DFT results

PBEsol on HSE06 geometries gives an yttrium vacancy defect in cubic Y2O3 [Ia-3] (charge +1, spin 1, on the Y site with 6 O at a mean 2.28 Å, about C1 symmetry, nucleus: Y with 6 O at 2.23 to 2.32 Å, 2.28 Å from the atom with the most spin) (remark: the state is in doubt; the isotropic part lacks core polarization) a ⁸⁹Y isotropic hyperfine coupling constant of 2.31 MHz and an A_dip(⁸⁹Y) (A∥ = A_iso + 2A_dip) of -0.38 MHz.